DFT results

[rev-vdW-DF2] monoclinic W₂TiMoO₈ in Cm, N replacing O (N_O) (site 6 of 8), 4.17% N doping: density of states within about 0.4 eV of the Fermi level = 0.243 states/eV per atom
[optB88-vdW] monoclinic ScInNb₂S₄Se₄ in Cm: density of states within about 0.4 eV of the Fermi level = 0.265 states/eV per atom
[BLYP] tetragonal ThTc₂Si₂ in I4/mmm, La replacing Th (La_Th), at a (001) biaxial strain of +1.6% (ordered structure's axes), site fraction 1/5: density of states within about 0.4 eV of the Fermi level = 0.861 states/eV per atom
[DFT (PBE)] ZrTi3Si4 in Pm, neutral Ti vacancy (site 3 of 3), 32-atom cell: density of states within about 0.4 eV of the Fermi level = 0.462 states/eV per atom